First-principles data

Crystal	Space group	Functional	Density of states at the Fermi energy [per eV per atom]
ScRhCuZn	I-4m2	DFT-r2SCAN	0.40